Calculated properties

compound & symmetry & case & theory & remark & result & observed \\
\hline
YAgSe$_2$ & #19 & - & PET-OMat-S (machine-learned potential) & - & formation enthalpy -1.23 eV atom⁻¹ & - \\
ScZrRuFe & #216 & -1.5% biaxial strain parallel to (001) & r2SCAN meta-GGA & - & DOS near E$_F$ (about ±0.2 eV) 0.502 states/eV per atom; avg. Fermi velocity v$_F$ 5.512 10⁵ m/s; strain energy E$_s$ 8.008 meV per atom; average in-plane stress (σ$_{xx}$ + σ$_{yy}$)/2 (tensile > 0) -5.441 GPa & - \\
BaAuZn$_2$Ga & #44 & - & MACE-MPA-0 (machine-learned potential) & - & G$_{Hill}$ 10.80 GPa; VRH Young's modulus 29.81 GPa; Hill-averaged Poisson ratio 0.380; longitudinal wave speed c$_L$ in a polycrystal 2.700 km s⁻¹; transverse elastic wave velocity in the polycrystal 1.190 km s⁻¹; Debye temperature from elastic wave velocities 140.1 K & - \\
ZnGaAlSO3 & P1 & - & GGA-PBEsol & - & electron effective mass m* 0.28 m_0 & - \\
CaZnSe2 & R-3m & - & DFT-LDA & - & electron effective mass m* 0.32 m_0 & - \\
MoRh$_2$Cu & #47 & - & GGA-PBEsol & - & frequency of the lowest Γ-point optical mode (negative values denote imaginary frequencies) 134.9 cm⁻¹; electron-phonon coupling parameter 0.414; 300 K electron mean free path 7.152 nm & - \\
Sr$_4$SiGeO$_8$ & #22 & [100]–[001] shear strain: +1.5% & PET-OMat-S (machine-learned potential) & without LO-TO splitting & maximum zone-center phonon frequency (no LO-TO splitting) 845 cm⁻¹ & - \\
Ba$_2$Sr$_2$AsSbI$_2$ & #10 & - & MACE-MPA-0 (machine-learned potential) & - & V/N 41.9 Å3/atom & - \\
strontium pyroniobate & #12 & - & optB86b-vdW & - & computed energy band gap 4.07 eV & Sr2Nb2O7 (layered perovskite, Cmc21): band gap = 4.0 eV \\
In4PAs3 & Pm & - & GFN1-xTB (tight binding) & - & V/N 27.6 Å3/atom & - \\
galena (lead sulphide) & - & +1% biaxial strain parallel to (111) & r²SCAN0 & - & computed energy band gap 1.54 eV & unstrained PbS (galena, Fm-3m): band gap = 0.4 eV \\
CaAgI5Br & P1 & on the lattice of SrAgI5Br & HSE06 hybrid DFT & - & computed energy band gap 0.00 eV & - \\
Mg8SeSTe6 & Pm & +2% uniaxial strain along [010] & HLE17 & - & computed lowest direct bandgap 3.288 eV & - \\
Cd$_4$ZnS$_2$Te$_3$ & #160 & - & PBE0 & - & computed lowest direct bandgap 1.606 eV & - \\
Ag$_3$NbSe$_2$Te$_2$ & #35 & - & GGA-PBEsol & - & bulk elastic modulus 25 GPa & - \\
Nb2MoCo & P4/mmm & +3.6% uniaxial strain along [001] & r2SCAN meta-GGA & - & net magnetic moment μ 0.34 Bohr magnetons per atom & - \\
Ba$_6$Se$_3$TeS$_2$ & #12 & -1% biaxial strain parallel to (001) & r2SCAN meta-GGA & - & frequency of the lowest Γ-point optical mode (negative values denote imaginary frequencies) 49.72 cm⁻¹; mean high-frequency relative permittivity 4.788; polarization-averaged long-wavelength refractive index 2.188 & - \\
Co$_3$NiMn$_4$ & #229 & - & PBEsol+DMFT & - & largest lasting magnetic moment of any d shell in the paramagnetic regime 3.366 Bohr magnetons; largest instantaneous d-electron local moment 3.562 Bohr magnetons & - \\
Sr2MgMoO6 & Fm-3m & - & r2SCAN meta-GGA & - & maximum zone-centre vibrational frequency of the computational cell 843.5 cm⁻¹ & - \\
K$_2$HfCl$_2$I$_4$ & #12 & +1.2% strain applied along the [001] axis & HSE06 hybrid DFT & - & computed energy band gap 3.04 eV & - \\
zinc silicon nitride & #156 & uniaxial strain ∥ [11$\bar{2}$0]: +1.5%, transverse dimensions constant & HSE06 hybrid DFT & - & computed energy band gap 1.95 eV & - \\
Ca$_3$La$_4$O$_9$ & #155 & - & GGA-PBEsol & doubtful & hole effective mass (harmonic mean over directions) 2.556 m_0 & - \\
Sc2O2S & P-3m1 & - & HSE06+BSE & - & E$_B$ of the lowest-lying direct exciton 0.353 eV; lowest dipole-allowed exciton energy 3.775 eV; BSE refractive index at 589 nm 2.530 & - \\
Sr2Ag4AlPbGe2 & C2 & - & r2SCAN meta-GGA & - & mean Pb–neighbor distance (8 nearest neighbors) 3.017 Å; mean Al–neighbor distance (8 nearest neighbors) 2.868 Å & - \\
Cu3WAs2 & P-4m2 & on the lattice of CrCu3As2 & r2SCAN meta-GGA & - & average nearest-neighbor distance 2.433 Å; mean distance between the tungsten site and the 12 closest atoms 2.643 Å & - \\
FrInTe$_2$ & #194 & - & DFT-LDA & - & hole effective mass (harmonic mean over directions) 0.439 m_0; G$_{Hill}$ 13.22 GPa; VRH Young's modulus 34.90 GPa; elastic constant C$_{11}$ 46.18 GPa; elastic constant C$_{12}$ 25.40 GPa & - \\
CdY$_2$ScN & #123 & - & optB88-vdW & doubtful: it includes the strain energy of another functional's geometry & formation enthalpy -1.04 eV atom⁻¹ & - \\
rhombohedral lanthanum chromium oxide & - & - & HSE06 hybrid DFT & not the ground state & maximum zone-centre vibrational frequency of the computational cell 748.5 cm⁻¹; maximum site-projected spin moment 2.558 Bohr magnetons & LaCrO3 (Pnma): ordered moment = 2.45 μB (for Cr, 4.2 K) \\
Al$_2$PAs & #166 & +2.4% biaxial strain parallel to (0001) & DFT-LDA & - & DOS near E$_F$ (about ±0.2 eV) 0.339 states/eV per atom; strain energy E$_s$ 8.697 meV per atom; average in-plane stress (σ$_{xx}$ + σ$_{yy}$)/2 (tensile > 0) 3.446 GPa & - \\
MoPt & P21/m & - & r2SCAN meta-GGA & - & computed energy band gap 0.00 eV & - \\
Sc$_2$PBi & #194 & 2 GPa & WC & - & computed energy band gap 0.00 eV & - \\
ZnSbAs & #156 & - & rev-vdW-DF2 & - & DOS near E$_F$ (about ±0.2 eV) 0.397 states/eV per atom; avg. Fermi velocity v$_F$ 8.647 10⁵ m/s & - \\